{"formula": "Hf2SnSiO8", "sg": "I-4m2, tetragonal", "xc": "r²SCAN", "ΔEf [eV/atom]": -3.0}
{"formula": "SiO2", "case": "(001) film, about 9 Å thick", "xc": "rev-vdW-DF2", "E_vac − E_CBM [eV]": 4.9}
{"formula": "Al2SeS", "sg": "P-6m2, hexagonal", "case": "P-on-Se substitution (PSe), substitution level 1/18", "xc": "revTPSS", "remark": "doubtful: it includes the strain energy of another functional's geometry", "ΔE_sub [eV]": 1.9}
{"formula": "Sr2PdZnSi6", "sg": "Cm, monoclinic", "xc": "PET-OMat-S (machine-learned potential)", "lowest optical-branch frequency at the BZ center (negative for an imaginary mode) [1/cm]": 80.56}
{"formula": "Si3Ge3N8", "sg": "Pm, monoclinic", "xc": "GGA-PBEsol", "low-frequency dielectric constant": 9}
{"formula": "MgBe3O4 (010) surface", "sg": "Cm, monoclinic", "case": "thickness t = 5.7 Å", "xc": "HSE06@PBE", "calculated band gap Eg [eV]": 5.7}
{"formula": "wurtzite cadmium telluride (10-10) surface", "case": "thickness t = 7.9 Å", "xc": "GGA-PBEsol", "mean nearest-neighbour (NN) spacing [Å]": 2.739, "film thickness (nucleus to nucleus) [Å]": 5.848, "minimum interatomic distance [Å]": 2.697}
{"formula": "CoNiAl2 (110) surface", "sg": "P4/mmm, tetragonal", "case": "thickness t = 6.0 Å", "xc": "RPBE", "WF [eV]": 4.7}
{"formula": "Pt2PdAu", "sg": "Pmm2, orthorhombic", "xc": "MACE-MPA-0 (machine-learned potential)", "mean atomic volume [Å³ per atom]": 16}
{"formula": "LiZnN", "sg": "F-43m", "case": "neutral N interstitial, 48-atom cell, from the pure elements", "xc": "GGA-PBE", "energy of formation [eV]": 3.1}
{"formula": "Cd3HgSe2S2", "sg": "Pm", "xc": "PBE+D3(BJ)", "remark": "doubtful: it includes the strain energy of another functional's geometry", "ΔEf [eV/atom]": -0.5}
{"formula": "Ti2TaNbSi2Ge2", "sg": "Pmm2, orthorhombic", "xc": "GGA-PBE", "ΔEf [eV/atom]": -0.4}
{"formula": "Pt2Mo-type VNi2", "xc": "GGA-PBEsol", "electronic density of states near the Fermi level (within about 0.2 eV) [states/eV per atom]": 0.845, "average vF [10⁵ m/s]": 3.524}
{"formula": "LaY3Al4O12", "sg": "Im-3m, cubic", "xc": "GGA-PBEsol", "harmonic average of the effective mass of holes over crystal directions [mₑ]": 0.765}
{"formula": "Ga5AlAs6", "sg": "C222", "xc": "GGA-PBE", "harmonic average of the effective mass of holes over crystal directions [mₑ]": 0.070}
{"formula": "AlI3O9", "sg": "P63", "xc": "GGA-PBE", "remark": "doubtful", "ΔEf [eV/atom]": -0.9}